Within PBEsol ΔSCF on r2SCAN+rVV10 geometries, a surface Hf atom (bonded to 6 O, and to Cl of the adsorbate; 1.6 Å below the adsorbate-free surface's top heavy atom) beside intact adsorbed HfCp2Cl2 on hydroxylated m-HfO2(-111) with terminal and bridging OH coverages of 2.3 and 2.3 nm⁻² (coverage 0.76 per nm²) (remark: its lab check passed, but had no case like this; less sure for a transition metal in a compound) is found to have a Hf 4f7/2 BE shift from the substrate signal of 0.12 eV.